Within HSE06, the point defect W_{Hf} in ferroelectric orthorhombic HfO2 (charge +1, spin 1/2, about C1 symmetry, nucleus: O with 1 W at 1.93 Å and 2 Hf at 2.21 to 2.22 Å, 1.93 Å from the atom with the most spin) (remark: the electron may be partly the host's own) is found to have an isotropic ¹⁷O hyperfine coupling a of -0.35 MHz, an axial ¹⁷O hyperfine coupling b (A∥ = a + 2b) of -9.64 MHz, a quadrupole coupling eQVzz/h of ¹⁷O of 4.19 MHz, a field-gradient asymmetry η of 0.27, a net spin on the atom (in its Voronoi cell) of 0.061 electrons and a net p spin on the atom (in its PAW sphere) of 0.028 electrons.